First-principles data

1. hexagonal LaZn₅ (space group P6/mmm): PBEsol ab-plane electron-phonon resistivity at 300 K 35.70 micro-ohm cm, ρph(300 K) along c 22.34 micro-ohm cm, electron-phonon coupling constant λ 0.481, electron mean free path at 300 K 6.685 nm
2. D022 VAl3 (space group I4/mmm): PBE atomic volume 15 Å3/atom